Simulation summary

Crystal  Symmetry  Case  Functional  Remark  Result
hydrolytic Si–O bond scission by water alone in aqueous Si(OH)3-OSn(OH)3 (a molecular model of tin silicate)  -  +3 explicit H2O, pure H2O, associative  B3LYP-D4/C-PCM  this method missed its lab check; the metal has fewer neighbors than in many solids, so may react far more easily than its film; the metal may hold too few waters; forms with a further bridge, which can be much lower, were left out  rise in G at 25 °C evaluated between the same two points as the ωB97M-V barrier 77.1 kJ/mol
aqueous-phase scission of the silicon–oxygen bond in Si(OSiH3)(OH)2-OSiH3 (a molecular model for SiO2) by the HF2⁻ ion  -  4 additional explicit water molecules, 1 M etchant, associative mechanism  ωB97M-V/C-PCM//B3LYP-D4  this method missed its lab check  free energy of the pre-reaction complex with respect to the isolated reactants at 25 °C 13.1 kJ/mol; ΔG‡(TS1) vs. separated reactants (Si–F formation + H transfer, 25 °C) 49.2 kJ/mol; relative Gibbs energy of intermediate 1 (adduct, 25 °C, separated reactants = 0) 31.4 kJ/mol; Gibbs free energy change from the isolated reactants to the second transition state (hydrogen transfer) at 25 °C 34.1 kJ/mol; Gibbs energy ΔG of the 2nd intermediate (addition complex) relative to the infinitely separated reactants at 25 °C 32.3 kJ/mol; ΔG‡ for Si-O bond cleavage via TS3 measured from the separated reactants at 25 °C 37.0 kJ/mol
Zr/Pt(111) (single adatom, B step, triangular microfacet)  -  -  transition-state theory on r²SCAN+rVV10 with PBEsol's prefactor  this method missed its lab check on barriers; the adatom is metastable, as it's lower once it enters or rearranges the surface; the slab's magnetism may be an artefact  Γ_hop per path for step descent at 25 °C 96 s⁻¹; Γ_hop per path for step descent at 100 °C 11000 s⁻¹; Γ_hop per path for step descent at 250 °C 2.7e+06 s⁻¹; Γ_hop per path for step descent at 400 °C 5.5e+07 s⁻¹
clean ZrN(100)  -  ordered monolayer of the carboxylic acid C9H18O2 (R-COOH → RCOO* + ½ H2, R = octyl), grafting density 3.82 molecules/nm², 2 per simulation cell  optB88-vdW on rev-vdW-DF2 geometries  not checked against measurements  reaction energy per molecule relative to the uncoated surface and gas-phase molecules (negative = favorable) -3.96 eV
monolayer AlSe isostructural with GaSe, on a monolayer of polar Ga2Se3 isostructural with α-In2Se3  -  commensurate 1×1-on-1×1 stacking, mismatch taken up by the polar layer, P pointing into the GaSe-type AlSe placed on the fourfold-coordinated face  rev-vdW-DF2  not checked against measurements  E_VBM − E_vac (top side) -4.906 eV; CBM energy referenced to the top-surface vacuum level -4.127 eV
Si42C10O64 model of amorphous silicon oxycarbide containing 9 at.% carbon and no hydrogen  -  reaction Si-O + H2S → Si-SH + H-O of one molecule with one Si-O bond, site selected as typical, Si–O distance 1.66 Å, first shell of 3 O and 1 C for the attacked Si and 2 Si for the leaving O, Si–O–Si = 129°  r²SCAN+rVV10  the glass is a bond-switching model  ZPE correction to the energy of the reactant complex (relative to the isolated molecule and pristine glass) 0.05 eV
NbSi2  P6222  Mo dissolved, chemical potentials bounded by the elemental phases or spontaneous vacancy formation, competing compounds not considered  optB86b-vdW on r²SCAN geometries  the same calculation in r2SCAN missed its lab check; this route is in doubt  Q (V_Nb mechanism, equilibrium, Nb-rich, from the most stable site) 8.45 eV; equilibrium activation energy for diffusion by the Nb vacancy mechanism, relative to its most stable site (Si-rich limit) 6.85 eV
the fourth transition state in the aqueous cleavage of the Si-N bond of SiF3-N(CH3)SiH3 (a cluster model of SiCN) by HF2⁻  -  3 further explicit waters, etchant at 1 mol/L, associative path; at this point: Si-N breaks and H transfer  ωB97M-V/SMD//B3LYP-D4  -  WBI of the Si–N bond to the leaving group 0.04; IAO atomic charge at the Si centre 2.04 e; leaving-nitrogen IAO charge -0.85 e
monoclinic Ga2O3  -  Ga_i–Ca_Ga, ground-state configuration in each charge state  r²SCAN  not checked against measurements  lowest eigenvalue of the elastic dipole tensor in charge state 0 (positive for lattice expansion) 30.3 eV; middle principal value of the elastic dipole tensor Pij at q = 0 (positive = expands the crystal) 36.7 eV; largest eigenvalue of the defect force-dipole tensor at charge 0 (positive when the defect expands the lattice) 41.0 eV
(110)-oriented silicon in which every top surface atom carries one F atom  -  etch step (*Si)(*SiF)2SiF + HCl(g) → (*Si)(*SiF)SiClF + *SiHF (HCl breaking the Si-Si chain bond), lateral cell size: 1.25 nm²  transition-state theory on RPBE//r²SCAN+rVV10  r2SCAN+rVV10 missed its lab check on barriers  log10 of the reaction rate per free site in s⁻¹ from the gas phase at 1 Torr and 25 °C -32.8; log10 of the reaction rate per free site in s⁻¹ from the gas phase at 1 Torr and 250 °C -17.5; log10 of the reaction rate per free site in s⁻¹ from the gas phase at 1 Torr and 600 °C -9.3
extra H atom at an interstitial site near the amorphous Al2O3/amorphous SiO2 interface  -  d = 4.3 Å from interface 2 into a-SiO2, bonding: 1 O (q = +1), 1 Si (q = -1), EF = VBM of a-Al2O3, reference: molecular H2  HISS  one site in one model; its rebonding leaves an atom further out short of a bond; the H stays a proton, with its electrons on the stack's own atoms; not checked against measurements  ΔEf, charge state 0 2.09 eV
amorphous In-Ga-Zn oxide (In:Ga:Zn = 2:3:1)  -  O atom (bonded to 3 In and 1 Zn; 3.96 Å from the defect) at an O vacancy (charge +2; the missing O was bonded to 3 In and 1 Ga; nearest metals In at 2.4 Å, In at 2.4 Å, In at 2.5 Å, Ga at 2.6 Å and Ga at 2.6 Å)  LAK on r²SCAN geometries  such values missed their lab check; a learned potential made the glass; includes a lasting rearrangement of the glass  ¹⁷O NMR quadrupolar coupling parameter C_Q -1.37 MHz
GeSe (amorphous)  -  reaction Ge-Ge + HF → Ge-F + H-Ge of one molecule with one Ge-Ge bond, for a typical Ge–Ge bond of 2.5 Å, with 2 Se and 2 Ge neighbors on the attacked atom and 2 Se and 2 Ge on the leaving atom, whose other bonds make angles of 92°, 99° and 144° with this bond  PBE0-D3(BJ) on r²SCAN+rVV10 geometries  barely checked against measurements; a learned potential made the glass; probably about 0.2 eV too low, to judge by coupled cluster on molecules  energy of the activated complex relative to the free gas and the bare glass 1.71 eV; energy barrier relative to the most stable pre-reaction complex at the bond 2.14 eV
HfAl2O5 (amorphous)  -  one Kr atom  r²SCAN+rVV10  not checked against measurements; a learned potential made the glass; in some cells counted from a lower form of the glass  binding energy at the deepest site in the host (free gas as zero, negative if bound, median across 5 cells) 1.73 eV; E_sol + ΔZPE (lowest-energy site, free-gas reference, negative if bound, median of 5 cells) 1.76 eV
amorphous Y2O3 with one added Ga atom  -  charge state +3, averaged over cells  r²SCAN+rVV10 on r²SCAN geometries  not checked against measurements; a learned potential made the glass  barrier for 10 Å migration out of its deepest site 4.28 eV
Q³ α-cristobalite SiO2(101) surface (4.9 SiOH nm⁻²)  -  band of the O-H stretch of weakly hydrogen-bonded OH bonded to Si (3 modes per cell) at the reacting site after the step O-SiMe3* + Al2Me6 → O-Al2Me5* + SiMe4 (earlier: SiMe3(NMe2) binds at O-H and loses NMe2 as HNMe2), slab model with a cell area of 1.6 nm²  r²SCAN+rVV10  such values missed their lab check in r2SCAN+rVV10; the product may have lower forms  intensity-weighted average harmonic wavenumber 3723 cm^-1; ν̃_harm with H replaced by ²H 2712 cm^-1
m-HfO2  -  Ti_Hf–Sr_Hf, charge -2, atom: Sr with 7 O at 2.28 to 2.50 Å, part of the defect  HSE06 ΔSCF on r²SCAN geometries  such values missed their lab check, which had only other elements  Sr 3d BE shift referenced to the strontium-on-hafnium defect with charge -2 0.34 eV
OH-terminated 4H-SiC(0001) (one OH per surface Si atom)  -  band of the Si-O stretch of OH bonded to Si (3 modes per cell) at the reacting site before the step O-H* + SiMe3(NMe2) → O-SiMe3* + HNMe2, slab model with a cell area of 1.0 nm²  rev-vdW-DF2  an idealized termination  average length of the stretching bonds 1.670 Å
hydroxylated (-111) surface of monoclinic ZrO2 with 4.5 bridging OH groups per nm²  -  surface Zr atom (bonded to 6 O, and to C of the adsorbate; 1.2 Å below the adsorbate-free surface's top heavy atom) beside the adsorbed product of the step O-Zr(NMe2)3* → O-Zr(NMe2)(NMeCH2)* + HNMe2 (earlier: Zr(NMe2)4 binds at O-H and loses NMe2 as HNMe2), at a coverage of 0.75/nm²  HSE06 ΔSCF on r²SCAN+rVV10 geometries  its lab check passed, but had no case like this; the product may have lower forms; less sure for a transition metal in a compound  Zr 3d5/2 relative binding energy (substrate line set to zero) 0.03 eV
Al(CH3)3 adsorbed on Al-terminated γ-TiAl(110) precovered with 8.8 CH3 per nm²  -  periodic surface cell of 1.37 square nanometres  rev-vdW-DF2  the surface itself rearranges; an adsorbed state may be short-lived; it may split as it lands; the layer has a lower arrangement that the search missed; the search may have missed a lower arrangement of the layer; may include a further rebuilding of the surface; the layer is metastable  net adsorbate charge (Bader partitioning of the electron density) -0.02 e; change in surface work function after adsorption 0.25 eV; top harmonic vibrational frequency of the adsorbed species 3005 cm^-1
Al(CH3)2Cl on Al3Ta(110) with Al termination and an Ta precoverage of 17.9 per nm²  -  periodic surface cell of 1.4 square nanometres  optB88-vdW//rev-vdW-DF2  the same calculation in rev-vdW-DF2 missed its lab check on clean surfaces; a bond is so stretched that an adsorbate may be little more than its pieces; an adsorbed state may be short-lived; it may split as it lands  adsorption energy (negative values indicate binding) -3.40 eV; coverage-induced change in adsorption energy from the clean surface (positive if weaker) -1.92 eV
In-Ga-Zn oxide (amorphous, 1:4:1 metal atomic ratio)  -  O atom (bonded to 1 In and 2 Ga; 3.64 Å from the defect) at interstitial H (charge -1; as a hydroxyl; nearest metals Ga at 2.4 Å, Ga at 2.4 Å, Ga at 2.5 Å, In at 2.6 Å and Ga at 2.8 Å)  r²SCAN  such values missed their lab check; a learned potential made the glass; metals trap two of the electrons, and in HSE06 such forms are almost never as stable as charge +1; includes a lasting rearrangement of the glass  ¹⁷O NMR quadrupolar coupling parameter C_Q 5.81 MHz; EFG asymmetry parameter η 0.46
pristine AlN(10-10)  -  Si atom (in Cl3Si; bonded to 3 Cl, and to Al of the surface) of the adsorbed product of the step Si2Cl6 → SiCl3* + SiCl3* (SiCl3 = trichlorosilyl), at a coverage of 1.08/nm²  PBEsol ΔSCF on r²SCAN+rVV10 geometries  not checked against measurements; the product may have lower forms  Si 2p3/2 binding energy shift relative to Si bonded to 3 Cl and Si in gas-phase Si2Cl6 -1.91 eV
clean Si0.5Ge0.5(100)-p(2×2) surface with buckled dimers  -  one impact of a neutral 50 eV Ar atom, 0° off-normal, 0 K slab, initial line of flight 0.68 Å from Ge (z = 4.4 Å) and 1.25 Å from Si (z = 5.8 Å), depth z positive into the slab from the outermost host atom  r²SCAN molecular dynamics  one trajectory, not a mean  kinetic energy of the impinging particle at a simulation time of 0.8 fs 50.04 eV; kinetic energy of the impinging particle at a simulation time of 5 fs 50.00 eV; kinetic energy of the impinging particle at a simulation time of 9.2 fs 49.74 eV; kinetic energy of the impinging particle at a simulation time of 13.4 fs 48.90 eV; kinetic energy of the impinging particle at a simulation time of 17.7 fs 47.20 eV; kinetic energy of the impinging particle at a simulation time of 22 fs 45.24 eV
(100) germanium with a 2×1 dimer reconstruction and every dimer atom singly H-terminated  -  etch step (*Ge)2(*GeH)Ge(OH) + H2O(g) + NH3(g) → (*Ge)2Ge(OH)2 + *GeH2 + NH3(g) (H2O breaking the Ge-Ge dimer bond, with NH3 as the proton's relay), lateral cell size: 1.28 nm²  r²SCAN+rVV10  not checked against measurements; other bonds change too  ΣE(isolated products) − ΣE(isolated reactants) -0.27 eV; reaction energy ΔEr (free reactants to adsorbed products, desorption excluded) -0.77 eV; E_des of the gaseous product 0.50 eV
sapphire (Al2O3)  -  Zn_Al–C_Al, ground-state configuration in each charge state  DD-r²SCAN  not checked against measurements  defect relaxation volume for q = 0 6.0 Å^3; dE_f/dε for biaxial strain in the (001) plane, tension positive, q = 0 -68 meV/%; strain derivative of the defect formation energy for uniaxial stress along [100] (tensile strain positive), charge state 0, minimum over defect orientations -41 meV/%; rate of change of the formation energy with uniaxial-stress tensile strain along [100], q = 0, highest value over orientations -11 meV/%
vapor-phase conversion of HfHCl3 and BH3 into HfH2Cl2 and BH2Cl by exchange of ligands  -  -  PW6B95-D3(BJ)//ωB97X-D3(BJ)  not checked against measurements  H(products) − H(reactants) at 298 K 110.6 kJ/mol
Si_N-doped cubic BN (F-43m) at 1.56% N-site occupancy (1.3×10^21 cm^-3)  -  without spin-orbit coupling, r2SCAN cell size and shape kept as before doping, periodically spaced neutral dopants, local point group 3m  LAK on r²SCAN geometries  not checked against measurements; another form is close in energy, and other methods may prefer it; other states lie between the host-like edges  calculated doping-induced change in the separation of the host-like conduction and valence band edges 0.166 eV
rutile SnO2  P42/mnm  point defect Mn_Sn, charge-neutral, N↑ − N↓ = 3  GGA-PBEsol  -  distance between Mn and its 4 nearest O neighbours 1.93 Å; Mn–O bond-stretching stiffness for each of the 4 O atoms closest to Mn 3.7 eV/Å²; Mn–O distance (5th to 6th nearest O atoms) 1.95 Å; Mn–O stretching force constant for the 5th to 6th nearest O atoms 2.5 eV/Å²
Ir(111) (clean)  -  band of the antisymmetric Si-F stretch of F bonded to Si (the higher in wavenumber of 2 such; one mode per cell) at the reacting site before the step F* + SiF3* → SiF4 (earlier: SiF4 dissociates at its bond to F), slab model with a cell area of 1.0 nm²  rev-vdW-DF2  not checked against measurements  absolute IR intensity A per cell (E-field perpendicular to the surface) 0.0 km/mol
the gas-phase reaction Ag(hfac)(CNMe) → Ag(hfac) + CNMe  -  CNMe: methyl isocyanide, hfac: hexafluoroacetylacetonato  a collision-limit estimate on PBE0-D3(BJ)  not checked against measurements  log10 of an upper bound on the high-pressure rate constant in s⁻¹ at 200 °C 0.6
a-C:H with a hydrogen content of 36 at.% (simulation cell C96H54)  -  reaction C=C + NH3 → C(NH2)-CH of one molecule with one C=C bond, at one 1.34 Å bond picked as typical, with the attacked C bonded to 1 H and 2 C, and the double bond's other C to 3 C at angles of 117° and 126° to the bond, in the product  r²SCAN+rVV10  the glass is a bond-switching model  Bader effective charge of the C being attacked 0.44 e; Bader charge, other C of the double bond 0.06 e; Bader charge of the molecule-derived N -1.20 e; QTAIM charge of the transferred H atom -0.02 e